formula, case, functional, remark, XPS chemical shift of Hf 4f7/2 from the substrate component [eV]
amorphous HfO2 with 6.7 OH per nm², "surface Hf atom (bonded to 6 O, and to O of the adsorbate; 3.2 Å below the adsorbate-free surface's top heavy atom) beside intact adsorbed tBuCOOH, coverage 0.84 per nm²", PBEsol ΔSCF on r²SCAN+rVV10 geometries, "its lab check passed, but had no case like this; one small patch, and a learned potential made the glass; at best metastable, as a reacted form is lower; less sure for a transition metal in a compound", 0.31